We ran r²SCAN on monoclinic Fe3Sr8N8 (C2/m) (remark: the magnetic order is undecided) and found that its largest atomic moment is 2.54 μB, its magnetisation is 0.07 T, its size of the spin polarisation at Fermi level is 100 % and its lead of parallel spins over the best other order is -4 meV per magnetic atom.